formula  method  remark  diffusion barrier of the Mo_RuV_Ru pair along [1-100] [eV]  diffusion barrier of the Mo_RuV_Ru pair along [11-2-6] [eV]
boundary diffusion of Mo in hcp Ru along the (11-21)[1-100] symmetric tilt boundary  PBEsol  the same calculation in r2SCAN missed its lab check  1.53  1.53